chalcopyrite CuInS2 (space group I-42d), V substituting for In, 1 in 8 / r2SCAN+D3(BJ) / substitutional energy -0.50 eV